Simulation summary

crystal, space group, functional, result
Cs₂KYNb₂O₈, P3m1, DFT-PBEsol, bulk modulus 43 GPa
Sc2Cl2I3Br, P1, r²SCAN+D3(BJ), hole mass (harmonic mean over directions) 0.989 m_e; highest zone-centre vibration of the computed cell 311.5 cm⁻¹; energy of mixing from ScClI2 and ScClBr2 in the C2/m structure 2.873 meV/atom